Simulation summary

PET-OMat-S (machine-learned potential) run on (11-20)-oriented intermetallic MoRu4Co surface (space group P-6m2), 6.7 Å slab finished: surface formation energy = 2.79 J/m²
HSE06 run on (10-10)-oriented intermetallic RhCo surface (space group P-3m1), 6.8 Å slab (remark: doubtful: it includes the strain energy of another functional's geometry) finished: surface formation energy = 2.17 J/m²
r2SCAN run on SbPS4 (space group C2221), (110) surface, 5.4 Å film finished: surface formation energy = 0.01 J/m²
WC run on (1 1 0)-oriented intermetallic HgSnBi2 surface (space group Fm-3m), 5.4 Å slab (remark: doubtful: it includes the strain energy of another functional's geometry) finished: surface formation energy = 0.36 J/m²
HISS run on (11-20)-oriented intermetallic Ca3La2 surface (space group R-3m), 5.6 Å slab (remark: doubtful: it includes the strain energy of another functional's geometry) finished: surface formation energy = 0.67 J/m²
HSE06 run on CuSnBiTe3 (copper tin bismuth telluride) (space group P2_1/m), (0 1 0) surface plane, 8.5 Å slab (remark: doubtful: it includes the strain energy of another functional's geometry) finished: surface formation energy = 0.17 J/m²
HSE06 run on (11-20)-oriented intermetallic ScAuIn surface (space group P-6m2), 9.3 Å slab (remark: doubtful: it includes the strain energy of another functional's geometry) finished: surface formation energy = 1.23 J/m²
r2SCAN run on (0 1 0)-oriented intermetallic Au4Cu2Zn3 surface (space group C2/m), 7.6 Å slab finished: surface formation energy = 1.26 J/m²
r2SCAN run on (1 0 0)-oriented D023 Ag3Mg surface, 4.1 Å slab finished: surface formation energy = 1.04 J/m²
PBEsol run on (11-20)-oriented C2Hf4SeSn surface (space group P-6m2), 5.0 Å slab finished: surface formation energy = 2.28 J/m²
PBEsol run on HfZr5N5 (hafnium zirconium nitride) (space group C2/m), (1 0 0) surface plane, 14.5 Å slab finished: surface formation energy = 3.09 J/m²
PBEsol run on ZrTaSi (zirconium tantalum silicide) (space group P4/nmm), (1 0 0) surface plane, 7.6 Å slab finished: surface formation energy = 2.65 J/m²
PET-OMat-S (machine-learned potential) run on SrNiCuSi (strontium nickel copper silicide) (space group P-6m2), (11-20) surface plane, 8.1 Å slab finished: surface formation energy = 1.04 J/m²
rMS-RPBEl run on KHfO3 (space group C2/c), (110) surface, 7.7 Å film (remark: doubtful: it includes the strain energy of another functional's geometry) finished: surface formation energy = 0.27 J/m²
SevenNet-l3i5+D3(BJ) (machine-learned potential) run on CsReF6 (space group R-3), (11-20) surface, 8.0 Å film finished: surface formation energy = 0.22 J/m²
MACE-MPA-0 (machine-learned potential) run on (10-10)-oriented intermetallic RuIr3 surface (space group P6_3/mmc), 9.4 Å slab finished: surface formation energy = 2.50 J/m²
PBEsol run on RbC (space group Pnma), (010) surface, 7.0 Å film finished: surface formation energy = 0.29 J/m²
r2SCAN run on Hf2RuSi2 (hafnium ruthenium silicide) (space group C2/m), (0 1 0) surface plane, 4.0 Å slab finished: surface formation energy = 2.45 J/m²
HSE06 run on (0 0 1)-oriented intermetallic HfTi5In6 surface (space group Immm), 19.0 Å slab (remark: doubtful: it includes the strain energy of another functional's geometry) finished: surface formation energy = 1.47 J/m²
HSE06 run on (1 0 0)-oriented intermetallic Mg5Zn4 surface (space group I4/mmm), 4.4 Å slab (remark: doubtful: it includes the strain energy of another functional's geometry) finished: surface formation energy = 0.77 J/m²
HSEsol+SOC run on (0 1 0)-oriented O2Te surface (space group Fdd2), 13.2 Å slab (remark: doubtful: it includes the strain energy of another functional's geometry) finished: surface formation energy = 0.49 J/m²
LDA run on Zr2BiO2 (zirconium bismuth oxide) (space group I4/mmm), (1 0 1) surface plane, 3.5 Å slab (remark: doubtful: it includes the strain energy of another functional's geometry) finished: surface formation energy = 1.32 J/m²
LDA run on (0 0 1)-oriented scheelite-type CaMoO4 surface (space group I4_1/a), 11.3 Å slab finished: surface formation energy = 0.73 J/m²
PBEsol run on (10-11)-oriented intermetallic IrRh2In4 surface (space group R-3m), 3.8 Å slab finished: surface formation energy = 1.35 J/m²
HSEsol run on Y5Bi4S (yttrium bismuth sulfide) (space group I4/m), (1 1 0) surface plane, 13.6 Å slab (remark: doubtful: it includes the strain energy of another functional's geometry) finished: surface formation energy = 0.89 J/m²
LDA run on (11-20)-oriented Al2B2P3Sb surface (space group R3m), 3.7 Å slab (remark: doubtful: it includes the strain energy of another functional's geometry) finished: surface formation energy = 0.84 J/m²
r2SCAN run on GaAl4As3Sb2 (space group I-4m2), (100) surface, 6.2 Å film finished: surface formation energy = 0.75 J/m²
r2SCAN run on (1 1 0)-oriented intermetallic Sc2PdCuAl4 surface (space group Amm2), 8.8 Å slab finished: surface formation energy = 1.96 J/m²
LDA run on InAl5 (space group P4/mmm), (110) surface, 8.3 Å film (remark: doubtful: it includes the strain energy of another functional's geometry) finished: surface formation energy = 0.89 J/m²
r2SCAN run on PdF4 (palladium fluoride) (space group Fdd2), (1 0 0) surface plane, 13.8 Å slab (remark: doubtful: it includes the strain energy of another functional's geometry) finished: surface formation energy = 1.08 J/m²
MACE-MPA-0 (machine-learned potential) run on CrRh2Te4 (space group C2/m), (001) surface, 11.8 Å film finished: surface formation energy = 0.84 J/m²
HSE06 run on Zr2Ti2N3 (space group C2/m), (110) surface, 9.0 Å film (remark: doubtful: it includes the strain energy of another functional's geometry) finished: surface formation energy = 2.52 J/m²